Calculated properties

MoC on 2.8 nm HfO2 and 0.7 nm SiO2, cap plane with 1 Al, oxygen plane with 3 vacant, contact plane with 4 vacant, second plane with 3 N by PBEsol interface line-up with HSE06 oxide band edges -> EWF 4.70 eV
Pd$_5$As [C2/m, #12], H$_\text{i}$ defect by DFT (r2SCAN) -> interstitial hydrogen binding energy 0.00 eV, volume occupied by a single inserted H atom 4.0 Å³, total magnetic moment of the cell with one extra H atom relative to the pristine cell 0.00 Bohr magnetons
CdI2-type PtO$_2$ by rev-vdW-DF2 -> formation enthalpy -0.56 eV/atom; vs measured: PtO2 (phase not stated): formation enthalpy -134 kJ/mol (298 K)
CsIr2Ge2 [I4/mmm] by DFT (r2SCAN) -> formation enthalpy -0.32 eV/atom
homoepitaxial growth of Rh on Rh(100) at 600 K with a flux of 0.05 ML s⁻¹ by VASP (PBE) -> surface diffusion barrier on terraces 0.800 eV, downward interlayer diffusion barrier 1.03 eV, decimal logarithm of the island density per square centimetre 11.99, seed-layer fraction not covered at 1 monolayers 27.0 %, fraction of atoms incorporated into the seed layer by exchange 0.0 %
SrRe2P2 [I4/mmm] by DFT (r2SCAN) -> mean atomic volume 19.1 Å³/atom
K$_2$Zn(SO$_3$)$_2$ [R$\bar{3}$m, #166] by DFT (r2SCAN) -> mean atomic volume 19.6 Å³/atom
TlMnSbO5 [P1] by r²SCAN+U -> density ρ 6.17 g/cm^3, density of states at the Fermi energy 0.074 per eV per atom
Heusler Ni2HfAl [Fm-3m] by DFT (r2SCAN) -> magnetic moment 0.00 μB per atom
Ca$_3$Zr$_2$Ta$_2$N$_8$ [C2/m, #12] by hybrid DFT (HSE06) -> calculated E$_g$ (direct) 1.93 eV
TiN–HfO$_2$–SiO$_2$ heterostructure with 2.76 nm of HfO$_2$, 0.4 nm of SiO$_2$, an oxygen plane hosting 2 N and a contact plane hosting 4 Ir by our DFT code (PBE) -> gate threshold voltage 0.416 V, log10 of the gate leakage J$_{leak}$ -7.18 A/cm², channel sheet density N$_s$ 4.53 10¹²/cm², EWF 4.62 eV, work of separation W$_{sep}$ 4.05 J/m²
K3TlI4 [Pm-3m] by an optimally tuned hybrid with spin-orbit coupling -> calculated band gap E$_g$ 3.62 eV
RhH [Fm-3m] by DFT (r2SCAN) -> density ρ 10.63 g/cm^3, signed distance to the hull of all other phases (positive above) 68 meV per atom, cohesive energy per atom 3.84 eV/atom, density of states at the Fermi energy 0.50 per eV per atom
RuAl (B2) at Al richness 0.8 by our DFT code (PBE, five facets) -> proportion of {100} facets 91.2 %, average work function 3.22 eV, surface stress (mean) -1.76 N/m
B1 YTe, compare: structure by PBEsol against the same structure -> E − E$_{ref}$ (PBEsol, ref: lower-energy structure in the trial report) 38 meV per atom
HfNF [Pbcm, #57] by DFT (r2SCAN) -> density ρ 9.35 g/cm^3, signed distance to the hull of all other phases (positive above) -54 meV per atom, cohesive energy per atom 6.86 eV/atom
NC–Si(O)–O–Si–OH surface dimer by DFT-PBE -> strain and steric energy 0.67 eV per dimer, ionization energy (IE) 6.69 eV
Zn(OH)$_2$ [P2$_1$2$_1$2$_1$, #19] by hybrid DFT (HSE06) -> calculated E$_g$ (direct) 4.99 eV
SmPtGe [Pnma, #62] by DFT (r2SCAN) -> formation enthalpy -1.20 eV/atom
Li$_2$PdF$_4$ [I4/m, #87] by r²SCAN+rVV10 -> formation enthalpy -2.36 eV/atom
Li$_2$TiO$_3$ [C2/m, #12] by r²SCAN+rVV10 -> calculated band gap E$_g$ 3.50 eV
Hf$_2$TcOs [Fm$\bar{3}$m, #225] by DFT (r2SCAN) -> magnetic moment 0.00 μB per atom
NaCl-type ScC, (311) facet by r²SCAN+rVV10 -> surface energy γ 0.96 J/m²
K$_3$VO$_4$ [Pnma, #62] by DD-r²SCANH -> calculated band gap E$_g$ 7.89 eV